With r2SCAN on HSE06 geometries, we obtain for Mg on Hf's site next to Sn on Hf's site in monoclinic HfO2 in P21/c (charge -1, spin 1/2, about C1 symmetry) (remark: this charge is never the stable one) a spin population summed over all Hf atoms of -0.02 electrons, a spin population summed over all Mg atoms of 0.00 electrons, a spin population summed over all O atoms of 1.03 electrons and a spin population summed over all Sn atoms of -0.01 electrons. With HSE06, we obtain for the Ta–La complex (Ta_Hf–La_Zr) in ordered Hf0.5Zr0.5O2 in Pc (polar orthorhombic phase, alternating Hf/Zr (001) layers, charge state -1, S = 1/2, approximately C1 symmetry) a spin population summed over all Hf atoms of 0.01 electrons, a spin population summed over all La atoms of 0.00 electrons, a spin population summed over all O atoms of 0.23 electrons, a spin population summed over all Ta atoms of 0.69 electrons and a spin population summed over all Zr atoms of 0.07 electrons.